[r2SCAN meta-GGA] Mo replacing Al at the (112)[1-10] STGB in θ-CuAl2, Al substitutional site, 0.2 Å off the boundary plane, 1 solute/0.83 nm² (remark: not checked against measurements): segregation energy E_seg (zero: solute substituting in bulk CuAl2, negative: bound) = -0.31 eV
[r2SCAN meta-GGA] Mo_Cu at the Al-terminated θ-CuAl2(001)/O-terminated α-quartz SiO2(0001) coincidence interface, substitutional at the Cu site under greatest compression, 1.08 nm² per solute, 3:5 supercell matching, rotation 15°, in-plane strain in SiO2 of 3.5% and -0.4% (remark: not checked against measurements; an idealized interface, with no sites tried inside the SiO2; the partner has distorted; the solute relaxes over 1 Å off that site): segregation energy E_seg (zero: solute substituting in bulk CuAl2, negative: bound) = 0.05 eV
[r2SCAN+rVV10] Mn substituting for Al at the coincidence interface of Al-terminated θ-CuAl2(001) with two sheets of graphene, solute at the most compressed Al position (substitutional), 1.08 nm² per solute, 3:20 matched surface cells, 15° in-plane twist, 3.5% and -0.4% strain on graphene (remark: not checked against measurements; an idealized interface, with no sites tried inside the graphene): segregation energy E_seg (zero: solute substituting in bulk CuAl2, negative: bound) = 0.06 eV
[r2SCAN meta-GGA] P-for-Cu substitution at the coincidence-site-lattice interface of θ-CuAl2(001) (Al-terminated) and TaN(0001) (WC-type, N-terminated), substituting on the most open Cu site, one solute atom per 1.08 nm², matched at 3:15 surface cells, rotated by 15°, TaN strained by 0.1% and -3.7% (remark: not checked against measurements; an idealized interface, with no sites tried inside the TaN; the solute relaxes over 1 Å off that site): segregation energy E_seg (zero: solute substituting in bulk CuAl2, negative: bound) = -0.86 eV